* orthorhombic Mg$_3$Au$_2$Zn$_2$ (space group #65): r2SCAN meta-GGA unscreened plasma energy of the conduction electrons 7.40 eV, minimum Drude plasma frequency over polarization directions 6.07 eV, position of the lowest plasmon resonance 10.48 eV, −ε$_1$/ε$_2$ at 633 nm 1.4, percentage of solar radiation absorbed by an opaque slab 18 %, fraction of daylight transmitted by a 10-nm-thick film 23 %
* tetragonal La$_2$Pt$_3$CuGe$_4$ (space group #115): r2SCAN meta-GGA number of 3d electrons per copper atom in filled states 9.7, centre of gravity of the occupied Cu 3d states with respect to the Fermi energy -3.11 eV, number of 4s electrons per germanium atom in filled states 1.4, centre of gravity of the occupied Ge 4s states with respect to the Fermi energy -9.02 eV, number of 4p electrons per germanium atom in filled states 2.8, centre of gravity of the occupied Ge 4p states with respect to the Fermi energy -3.52 eV
* Mg3Zn11 (space group Immm): r2SCAN meta-GGA calculated VBM–CBM gap 0.00 eV
* rhombohedral Sr$_4$Zn$_2$Ga (space group #166): r2SCAN meta-GGA Sr–Ga nearest-neighbor distance 3.33 Å, Sr–Zn nearest-neighbor distance 3.33 Å
* BaScMgPt2 (space group I-4m2): r2SCAN meta-GGA average Bader volume per Ba atom 26.0 Å^3, average Bader volume per Sc atom 12.4 Å^3, average Bader volume per Mg atom 6.9 Å^3, average Bader volume per Pt atom 36.1 Å^3
* monoclinic Y$_6$Cu$_2$C (space group #14): r2SCAN meta-GGA saturation magnetisation μ_0M_s 0.045 T, spin polarization of the density of states at the Fermi level 1 %
* orthorhombic CaMg$_2$Pt (space group #62): r2SCAN meta-GGA number of 5d electrons per platinum atom in filled states 9.5, centre of gravity of the occupied Pt 5d states with respect to the Fermi energy -3.26 eV
* monoclinic PtSi$_2$ (space group #12): r2SCAN meta-GGA cell volume per atom 15.7 Å³/atom